Simulation summary

With MACE-MPA-0 (machine-learned potential), we obtain for Te substituting for Br in CuGaBr4 in I-4 (1 in 20) a substitution energy of 1.57 eV.
With r²SCAN+D3(BJ), we obtain for the point defect $\mathrm{V_{O}}^{×}$ (next to 3 Al) in CdAl$_2$SnO$_6$ in P$\bar{3}$m1, #164 (30-atom cell, from the pure elements) an E$_{form}$ of 7.02 eV.
With PBEsol, we obtain for La substituting for Sr in Cs2SrMgBr6 in Fm-3m (25% La) (remark: doubtful: the moment doesn't fit the electron count, so bands are partly filled on this k-mesh) a total spin magnetic moment of the cell of 0.750 μ_B and a largest atomic spin magnetic moment of 0.349 μ_B.
Calculations on Ge$_6$TeSe$_2$S$_3$ in P1, #1 with PBEsol yield a density ρ of 5.255 g/cm³, a mean nearest-neighbour distance of 2.563 angstrom, a unit-cell edge length a of 6.731 angstrom, a b of 6.774 angstrom, a unit-cell parameter c of 6.794 angstrom and an average bond length from Se to its 6 closest atoms of 2.803 angstrom.
With PBEsol, we obtain for Zr$_5$TiNbBi in Amm2, #38 an average DOS within approximately ±0.4 eV of the Fermi level of 1.151 states/eV per atom, a Hill shear modulus of 30.13 GPa, a VRH-averaged elastic modulus E of 82.47 GPa, a maximum phonon frequency at Γ (simulation cell) of 211.1 cm⁻¹, a Hill-averaged Poisson ratio of 0.369 and a longitudinal wave velocity of the polycrystalline aggregate of 4.269 km/s.
With HISS, we obtain for the (11$\bar{2}$0) face of SrRhF$_6$ in R$\bar{3}$m, #166 (3.6 Å film) (remark: doubtful: this k-mesh is coarse for a metal) an E$_{vac}$ − E$_{VBM}$ of 10.07 eV.
With r²SCAN+SOC, we obtain for the (11$\bar{2}$0) face of Zr$_3$NbC$_2$N$_2$ in R$\bar{3}$m, #166 (4.8 Å film) a work function of 3.07 eV.
Calculations on LaYO$_2$Te in I4mm, #107 with r2SCAN yield a ΔH$_f$ of -3.27 eV atom⁻¹.